First-principles data

[HSE06 hybrid DFT] HfZr12Zn3 (P4/mmm), neutral Hf-on-Zr antisite (site 1 of 5), 32-atom cell, from the pure elements (remark: doubtful: it includes the strain energy of another functional's geometry): formation energy E_f = 0.0 eV
[DFT (PBEsol)] NpSbSe (P4/nmm), neutral Sb vacancy, 24-atom cell: average outward breathing displacement of the defect's nearest neighbours = -0.083 Å, largest host-atom relaxation distance = 0.222 Å
[MACE-MPA-0 (machine-learned potential)] NbNi4P2 (P4_2/mnm), (001) face, film 3.5 angstroms in thickness: surface energy per unit area = 1.9 J/m^2
[SG4] NiPdSn (P-62m), (10-10) face, film 6.1 angstroms in thickness: workfunction = 4.5 eV
[r2SCAN meta-GGA] Pt3CuNiAl3 (I4mm): calculated VBM–CBM gap = 0.0 eV
[HSE03] YNi2Cu4, (101) film, about 8 Å thick (on the ordered crystal's own axes), with Pd for the outermost Cu: workfunction = 4.6 eV
[r2SCAN meta-GGA] PtSn3Sr3 (P-1): N(E) within ~0.4 eV of EF = 0.402 states/eV per atom
[DFT-LDA] C15 Cr2Nb: N(E) within ~0.4 eV of EF = 1.171 states/eV per atom
[HSE12] CGaMo2 (R3m), (11-20) face, film 4.5 angstroms in thickness (remark: doubtful: it includes the strain energy of another functional's geometry): surface energy per unit area = 2.5 J/m^2
[MACE-MPA-0 (machine-learned potential)] Ag2CdInLa (P4/mmm) (remark: doubtful: it relaxed to a cell whose proportions differ from the given one's by over 8%): volume per atom = 25 Å³ per atom
[MS1] Al3AsGa2P4 (Imm2), (010) face, film 5.8 angstroms in thickness (remark: doubtful: the cell isn't fully relaxed): ionisation energy = 5.7 eV
[r2SCAN meta-GGA] C8MoSi7 (I-4m2): N(E) within ~0.4 eV of EF = 0.072 states/eV per atom, degree of spin polarisation around EF = 52.74 %, largest local magnetic moment (spin contribution) = 1.105 μ_B
[r2SCAN meta-GGA] Mo4SSeTe6 (P1), Sc on the Mo site (ScMo) (site 2 of 4), 1 of 16 replaced (remark: doubtful: it includes the strain energy of another functional's geometry): substitution energy = -1.7 eV
[EV93] NaO8Rb3W2 (P-3m1), Ta on the W site (TaW), 1 of 6 replaced: net spin magnetic moment per cell = 1 μ_B, largest local magnetic moment (spin contribution) = 0.323 μ_B
[mBEEF] Mg5PtY (Cmcm), Cd on the Mg site (CdMg) (10-fold site), 1 of 30 replaced: N(E) within ~0.4 eV of EF = 0.462 states/eV per atom
[HSEsol] CaMgF4, (001) film, about 8 Å thick (on the ordered crystal's own axes), with Br for the outermost F: calculated VBM–CBM gap = 5.8 eV
[r2SCAN meta-GGA] Au4Mg2Sn (C2/m): N(E) within ~0.4 eV of EF = 0.283 states/eV per atom
[r²SCAN+rVV10] O4Sn2Ti (P4_2/mbc), Rh on the Ti site (RhTi), 1 of 4 replaced: substitution energy = 7.2 eV
[r²SCAN+D3(BJ)] Sb3Se4 (R-3m): N(E) within ~0.4 eV of EF = 0.374 states/eV per atom
[r2SCAN meta-GGA] Pt4Ag (R-3m), (0001) surface, 11.6 Å film: N(E) within ~0.2 eV of EF = 1.563 states/eV per atom
[DFT-LDA] In2Po5 (C2/m), two-dimensional structure, 1 ML: electron effective mass m* = 0.11 m₀
[optB88-vdW] Ga5Al3As2Sb6 (Pm): calculated energy of the lowest unoccupied state relative to the highest occupied state = 0.020 eV
[r²SCAN+D3(BJ)] MoNb2Se10Ta2 (R3m): unit-cell edge length a = 3.425 Å, unit-cell parameter c = 95.98 Å
[HSE06 hybrid DFT] S3TeW2, Se on the S site (SeS) (site 2 of 3) in a sheet, with 4.17% selenium (remark: doubtful): electron affinity = 4.1 eV
[HSE06 hybrid DFT] Au2Zr (I4/mmm), (100) face, film 5.3 angstroms in thickness (remark: doubtful: it includes the strain energy of another functional's geometry): surface energy per unit area = 1.8 J/m^2
[DFT (PBEsol)] AuSiSr (P-6m2) (remark: doubtful): N(E) within ~0.4 eV of EF = 0.540 states/eV per atom
[DFT (PBEsol)] Cu8Sn (I4/mmm): N(E) within ~0.4 eV of EF = 0.313 states/eV per atom
[r²SCAN+D4] Cd4HgMg2Se7 (R3m): calculated widest DOS gap near the Fermi level EF = 0.725 eV, calculated energy of the lowest unoccupied state relative to the highest occupied state = 0.725 eV
[DFT (PBEsol)] AgAu3In3Pd2 (P-62m), neutral Au vacancy (VAu), 27-atom supercell, referenced to the pure elements: formation energy E_f = 0.4 eV
[r²SCAN+rVV10] Al6Ni (R-3), (10-10) face, film 10.5 angstroms in thickness: workfunction = 4.2 eV
[DFT-LDA] BrHIn (C2/m) (remark: doubtful: it includes the strain energy of another functional's geometry): E_form = -0.5 eV atom⁻¹
[DFT (PBEsol)] Co2O4Zn (I4_1/amd), Cd on the Co site (CdCo), 1 of 8 replaced: net spin magnetic moment per cell = 1.001 μ_B, largest local magnetic moment (spin contribution) = 0.209 μ_B